First-principles data

## wurtzite Ga0.75Sc0.25N with In on 2.08% of the cation sites, stress-free, one quasi-random Ga35Sc12InN48 cell
GGA-PBEsol results
remark: the same calculation in r2SCAN+rVV10 missed its lab check
optical permittivity perpendicular to c: 6.19
optical permittivity along c: 6.38

## AlN (wurtzite), Si content 6.25% of cation sites, compensating cation vacancies 2.08% of cation sites, (0001) thin film under +3% biaxial strain, one quasirandom Al44Si3N48 supercell
GGA-PBEsol results
remark: the same calculation in r2SCAN+rVV10 missed its lab check
optical permittivity perpendicular to c: 4.66
optical permittivity along c: 4.83

## wurtzite GaN with Sc on 41.7% of the cation sites, (0001) film at -2% biaxial strain, one quasi-random Ga28Sc20N48 cell
GGA-PBEsol results
remark: the same calculation in r2SCAN+rVV10 missed its lab check
optical permittivity perpendicular to c: 6.26
optical permittivity along c: 6.48

## Be-Sn co-doped wurtzite AlN with 16.7% Be and 16.7% Sn on the cation sites, stress-free, Al32Be8Sn8N48 SQS supercell, one configuration
GGA-PBEsol results
remark: the same calculation in r2SCAN+rVV10 missed its lab check
optical permittivity perpendicular to c: 5.25
optical permittivity along c: 5.53

## wurtzite ZnO with Se on 4.17% of the anion sites, stress-free, Zn48O46Se2 cell
r²SCAN+rVV10 results
remark: this method missed its lab check
optical permittivity perpendicular to c: 4.55
optical permittivity along c: 4.68

## wurtzite AlN doped with 8.33% Sc on the cation sites, (0001) thin film under -2% biaxial strain, one quasirandom Al44Sc4N48 supercell
r²SCAN results
remark: the same calculation in r2SCAN+rVV10 missed its lab check
optical permittivity perpendicular to c: 4.34
optical permittivity along c: 4.57

## Li-Nb co-doped wurtzite GaN with 8.33% Li and 8.33% Nb on the cation sites, stress-free, Ga40Li4Nb4N48 SQS supercell, one configuration
r²SCAN+rVV10 results
remark: this method missed its lab check
optical permittivity perpendicular to c: 5.95
optical permittivity along c: 6.31

## wurtzite GaN doped with 16.7% In on the cation sites, stress-free, Ga40In8N48 SQS supercell, one configuration
GGA-PBEsol results
remark: the same calculation in r2SCAN+rVV10 missed its lab check
optical permittivity perpendicular to c: 6.29
optical permittivity along c: 6.50

## wurtzite Al0.75Sc0.25N doped with 8.33% B on the cation sites, stress-free, Al32Sc12B4N48 SQS supercell, one configuration
r²SCAN results
remark: the same calculation in r2SCAN+rVV10 missed its lab check
optical permittivity perpendicular to c: 4.87
optical permittivity along c: 5.07

## wurtzite Zn0.67Mg0.33O with Li on 8.33% of the cation sites and compensating vacancies on 4.17% of the O sites, stress-free, one quasi-random Zn28Mg16Li4O46 cell
r²SCAN+rVV10 results
remark: this method missed its lab check
optical permittivity perpendicular to c: 3.52
optical permittivity along c: 3.59

## wurtzite AlN with Y on 41.7% of the cation sites, stress-free, one quasi-random Al28Y20N48 cell
LDA results
remark: the same calculation in r2SCAN+rVV10 missed its lab check
optical permittivity perpendicular to c: 5.85
optical permittivity along c: 5.93

## Ca-Zr co-doped wurtzite GaN with 4.17% Ca and 4.17% Zr on the cation sites, stress-free, Ga44Ca2Zr2N48 SQS supercell, one configuration
LDA results
remark: the same calculation in r2SCAN+rVV10 missed its lab check
optical permittivity perpendicular to c: 5.86
optical permittivity along c: 6.05

## wurtzite Al0.75Sc0.25N co-doped with 2.08% C and 2.08% O on the anion sublattice, stress-free, Al36Sc12CN46O SQS supercell, one configuration
r²SCAN+rVV10 results
remark: this method missed its lab check
optical permittivity perpendicular to c: 4.81
optical permittivity along c: 5.12

## layer-ordered wurtzite AlN with Sc on 50% of cation sites, all in every second (0001) cation layer, variable-cell relaxation to zero stress, Al24Sc24N48 supercell
GGA-PBEsol results
remark: the same calculation in r2SCAN+rVV10 missed its lab check
optical permittivity perpendicular to c: 5.95
optical permittivity along c: 5.95

## wurtzite ZnO, stress-free
LDA results
remark: the same calculation in r2SCAN+rVV10 missed its lab check
optical permittivity perpendicular to c: 5.06
optical permittivity along c: 5.11

## wurtzite Ga0.75Sc0.25N doped with 4.17% B on the cation sites, stress-free, Ga34Sc12B2N48 SQS supercell, one configuration
r²SCAN+rVV10 results
remark: this method missed its lab check
optical permittivity perpendicular to c: 5.72
optical permittivity along c: 5.90

## wurtzite AlN doped with 8.33% B on the cation sites, (0001) thin film under 0% biaxial strain, one quasirandom Al44B4N48 supercell
GGA-PBEsol results
remark: the same calculation in r2SCAN+rVV10 missed its lab check
optical permittivity perpendicular to c: 4.62
optical permittivity along c: 4.84

## wurtzite GaN doped with 33.3% In on the cation sites, (0001) thin film under -2% biaxial strain, one quasirandom Ga32In16N48 supercell
r²SCAN results
remark: the same calculation in r2SCAN+rVV10 missed its lab check
optical permittivity perpendicular to c: 5.96
optical permittivity along c: 6.33

## wurtzite AlN doped with 25% In on the cation sites, with the dopants aligned in continuous columns along the c axis, variable-cell relaxation to zero stress, Al36In12N48 supercell
HSE results
remark: the same calculation in r2SCAN+rVV10 missed its lab check
optical permittivity perpendicular to c: 4.64
optical permittivity along c: 4.82

## GaN (wurtzite), Ge content 6.25% of cation sites, compensating cation vacancies 2.08% of cation sites, stress-free, Ga44Ge3N48 SQS supercell, one configuration
HSE results
remark: the same calculation in r2SCAN+rVV10 missed its lab check
optical permittivity perpendicular to c: 5.08
optical permittivity along c: 5.21

## AlN (wurtzite), Si content 18.8% of cation sites, compensating cation vacancies 6.25% of cation sites, stress-free, Al36Si9N48 SQS supercell, one configuration
LDA results
remark: the same calculation in r2SCAN+rVV10 missed its lab check
optical permittivity perpendicular to c: 4.46
optical permittivity along c: 4.66

## wurtzite GaN doped with 8.33% Lu on the cation sites, (0001) thin film under -1% biaxial strain, one quasirandom Ga44Lu4N48 supercell
LDA results
remark: the same calculation in r2SCAN+rVV10 missed its lab check
optical permittivity perpendicular to c: 5.76
optical permittivity along c: 6.00

## wurtzite Al0.83Sc0.17N doped with 4.17% In on the cation sites, stress-free, Al38Sc8In2N48 SQS supercell, one configuration
r²SCAN+rVV10 results
remark: this method missed its lab check
optical permittivity perpendicular to c: 4.69
optical permittivity along c: 4.90

## wurtzite Ga0.75Sc0.25N doped with 8.33% Gd on the cation sites, stress-free, Ga32Sc12Gd4N48 SQS supercell, one configuration
HSE results
remark: the same calculation in r2SCAN+rVV10 missed its lab check
optical permittivity perpendicular to c: 5.48
optical permittivity along c: 5.59

## Al0.75Sc0.25N (wurtzite), Si content 6.25% of cation sites, compensating cation vacancies 2.08% of cation sites, (0001) thin film under +3% biaxial strain, one quasirandom Al32Sc12Si3N48 supercell
r²SCAN results
remark: the same calculation in r2SCAN+rVV10 missed its lab check
optical permittivity perpendicular to c: 4.85
optical permittivity along c: 5.08

## Sr-Sn co-doped wurtzite AlN with 12.5% Sr and 12.5% Sn on the cation sites, stress-free, Al36Sr6Sn6N48 SQS supercell, one configuration
r²SCAN results
remark: the same calculation in r2SCAN+rVV10 missed its lab check
optical permittivity perpendicular to c: 4.91
optical permittivity along c: 5.05

## Li-Al co-doped wurtzite ZnO with 16.7% Li and 16.7% Al on the cation sites, stress-free, Zn32Li8Al8O48 SQS supercell, one configuration
r²SCAN+rVV10 results
remark: this method missed its lab check
optical permittivity perpendicular to c: 3.70
optical permittivity along c: 3.79

## wurtzite Al0.75Sc0.25N with Ca on 6.25% of the cation sites and compensating vacancies on 2.08% of the N sites, stress-free, one quasi-random Al33Sc12Ca3N47 cell
r²SCAN results
remark: the same calculation in r2SCAN+rVV10 missed its lab check
optical permittivity perpendicular to c: 4.90
optical permittivity along c: 5.14

## Zn-Hf co-doped wurtzite GaN with 16.7% Zn and 16.7% Hf on the cation sites, stress-free, Ga32Zn8Hf8N48 SQS supercell, one configuration
LDA results
remark: the same calculation in r2SCAN+rVV10 missed its lab check
optical permittivity perpendicular to c: 6.36
optical permittivity along c: 6.58

## wurtzite Zn0.67Mg0.33O with 4.17% of the anions replaced by S, stress-free, Zn32Mg16O46S2 SQS supercell, one configuration
GGA-PBEsol results
remark: the same calculation in r2SCAN+rVV10 missed its lab check
optical permittivity perpendicular to c: 4.21
optical permittivity along c: 4.31

## wurtzite GaN doped with 8.33% Gd on the cation sites, stress-free, Ga44Gd4N48 SQS supercell, one configuration
HSE results
remark: the same calculation in r2SCAN+rVV10 missed its lab check
optical permittivity perpendicular to c: 5.30
optical permittivity along c: 5.43

## wurtzite Ga0.75Sc0.25N doped with 2.08% La on the cation sites, stress-free, Ga35Sc12LaN48 SQS supercell, one configuration
HSE results
remark: the same calculation in r2SCAN+rVV10 missed its lab check
optical permittivity perpendicular to c: 5.39
optical permittivity along c: 5.51